| crystal | system | theory | remark | site-to-site standard deviation of the initial-state gallium 1s core-level shift [eV] | lowest initial-state Ga 1s BE shift relative to the site average [eV] | highest Ga 1s binding energy shift from the atoms' average in the initial-state approximation [eV] |
|---|---|---|---|---|---|---|
| a-Ga-Zn-O (cation ratio Ga:Zn = 5:1) | 60 Ga atoms, defect-free, quenched sample 8 | r2SCAN | not checked against measurements; a learned potential made the glass | 0.21 | -0.44 | 0.39 |